formula	symmetry	case	theory	remark	result	measured
Ba2SrIn2As4	P-1	neutral Sr vacancy, 36-atom simulation cell	HSE06 hybrid DFT	-	computed widest gap near the Fermi level 0.686 eV; computed gap between filled and empty levels 0.000 eV	-
B3 beryllium sulfide	-	Ir substitutional on Be, on 1 of 27 sublattice sites	r2SCAN meta-GGA	doubtful	computed widest gap near the Fermi level 1.085 eV	undoped BeS (F-43m): band gap = 5.5 eV
ScGaAl4N6	P3m1	-	HSE06 hybrid DFT	-	computed widest gap near the Fermi level 4.043 eV; computed gap between filled and empty levels 4.043 eV	-
ZnAl2Se3Te	P1	Cu substitutional on Zn, on 1 of 5 sublattice sites	RS-DDH	-	computed widest gap near the Fermi level 1.957 eV; computed gap between filled and empty levels 0.900 eV; net spin moment of the cell 1 μB; largest spin moment on one atom 0.272 μB	-
Be2HgZnS4	Cm	neutral S vacancy (next to 1 Be, 2 Hg and 1 Zn), 32-atom simulation cell	r2SCANh	-	computed widest gap near the Fermi level 3.105 eV; computed gap between filled and empty levels 3.105 eV	-
SnSi2As4	P-42m	neutral As vacancy, 28-atom simulation cell	HSE06 hybrid DFT	-	computed widest gap near the Fermi level 0.225 eV; computed gap between filled and empty levels 0.000 eV	-
HfGe4SiN8	R3m	neutral N vacancy (next to 1 Si), 28-atom simulation cell	HSE06 hybrid DFT	-	computed widest gap near the Fermi level 0.407 eV; computed gap between filled and empty levels 0.000 eV	-
orthorhombic perovskite lanthanum gallate	-	In substitutional on Ga, on 1 of 8 sublattice sites	DD-r2SCANH	-	computed widest gap near the Fermi level 6.203 eV; computed gap between filled and empty levels 6.203 eV	undoped LaGaO3 (orthorhombic perovskite, Pnma): band gap = 4.4 eV
NaLuRuH6	F-43m	neutral He interstitial, 36-atom simulation cell	r2SCANh	-	computed widest gap near the Fermi level 3.755 eV; computed gap between filled and empty levels 3.755 eV	-
Ga8P3As5	Cm	N substitutional on P (site 3 of 3), on 1 of 6 sublattice sites	TASK	-	computed widest gap near the Fermi level 0.648 eV; computed gap between filled and empty levels 0.648 eV	-
TiSi6C7	Imm2	B substitutional on C (site 2 of 4), with 7.14% boron	mBEEF	-	computed widest gap near the Fermi level 0.586 eV; computed gap between filled and empty levels 0.000 eV	-
Ga7AlP8	Cm	-	BLYP	-	computed widest gap near the Fermi level 0.916 eV; computed gap between filled and empty levels 0.916 eV	-
MgCd3S4	P3m1	Zn substitutional on Cd (site 1 of 3), on 1 of 12 sublattice sites	HSE06 hybrid DFT	-	computed widest gap near the Fermi level 2.582 eV; computed gap between filled and empty levels 2.582 eV	-
Al7P4As3	P1	neutral P interstitial, 28-atom cell	HSE06 hybrid DFT	-	computed widest gap near the Fermi level 0.579 eV; computed gap between filled and empty levels 0.579 eV; net spin moment of the cell 1 μB; largest spin moment on one atom 0.163 μB	-
Ge7Si3	I-4m2	neutral Si vacancy (site 1 of 2), 50-atom simulation cell	HSE06 hybrid DFT	doubtful	computed widest gap near the Fermi level 0.505 eV; net spin moment of the cell 0.250 μB; largest spin moment on one atom 0.020 μB	-
SrCaNI	R3m	neutral Sr vacancy, 28-atom simulation cell	DFT (PBEsol)	-	computed widest gap near the Fermi level 2.137 eV; computed gap between filled and empty levels 0.107 eV	-
PbZnSe2	P63mc	-	BEEF-vdW	-	computed widest gap near the Fermi level 0.855 eV; computed gap between filled and empty levels 0.855 eV	-
Ga6Se5S	P3m1	-	PBE0	-	computed widest gap near the Fermi level 2.494 eV; computed gap between filled and empty levels 2.494 eV	-
MgCdSTe	I212121	-	HSE06 hybrid DFT	-	computed widest gap near the Fermi level 2.079 eV; computed gap between filled and empty levels 2.079 eV	-
Y2VO5	C2/c	P substitutional on vanadium, on 1 of 4 sublattice sites	HSE06 hybrid DFT	doubtful	computed widest gap near the Fermi level 1.456 eV	-
Bi2Se2Te	-	S substitutional on Se (3-fold site) in a sheet, with 25% sulfur	DFT (PBEsol)	-	computed widest gap near the Fermi level 0.936 eV; computed gap between filled and empty levels 0.936 eV	-
BaPd2S4	P21/m	Se substitutional on S (next to 1 S), on 1 of 32 sublattice sites	GW (G0W0@r2SCAN)	-	computed widest gap near the Fermi level 1.742 eV; computed gap between filled and empty levels 1.742 eV	-
Ga7AlTeSe7	P3m1	neutral Ga vacancy (site 4 of 7), 48-atom simulation cell	r2SCAN+D4	doubtful	computed widest gap near the Fermi level 0.336 eV	-
wurtzite ZnO	P63mc	-	DFT (PBEsol)	-	computed widest gap near the Fermi level 0.704 eV; computed gap between filled and empty levels 0.704 eV	band gap = 3.2 eV (bulk)
Fr2PdBr6	Fm-3m	-	HISS	-	computed widest gap near the Fermi level 2.159 eV; computed gap between filled and empty levels 2.159 eV	-
Sc2TiVO6	R3	Hf substitutional on Sc (site 2 of 2), with 12.5% hafnium	HSE06 hybrid DFT	not the ground state	computed widest gap near the Fermi level 0.938 eV; computed gap between filled and empty levels 0.000 eV; net spin moment of the cell 13 μB; largest spin moment on one atom 2.509 μB	-
stannite Cu2ZnSiTe4	-	Se substitutional on Si, on 1 of 4 sublattice sites	r2SCAN meta-GGA	-	computed widest gap near the Fermi level 0.222 eV; computed gap between filled and empty levels 0.222 eV	undoped Cu2ZnSiTe4 (tetragonal, I-42m): band gap = 1.47 eV
B5N3P2	Imm2	neutral antisite B on the P sublattice, 70-atom simulation cell	DFT (PBEsol)	doubtful: the cell isn't fully relaxed	computed widest gap near the Fermi level 0.683 eV; computed gap between filled and empty levels 0.683 eV	-
Y2Sc3InN6	Pm	-	r2SCANh	-	computed widest gap near the Fermi level 1.488 eV; computed gap between filled and empty levels 1.488 eV	-
YSc3In2N6	P3m1	-	r2SCAN meta-GGA	-	computed widest gap near the Fermi level 0.916 eV; computed gap between filled and empty levels 0.916 eV	-
TaVO5	Pnma	H substituting for O (site 1 of 4), 1 in 20	r2SCAN+D3(BJ)	-	computed widest gap near the Fermi level 2.514 eV; computed gap between filled and empty levels 0.000 eV	-
Al2S2ClBr	Cm	-	HSE06+D3	-	computed widest gap near the Fermi level 4.442 eV; computed gap between filled and empty levels 4.442 eV	-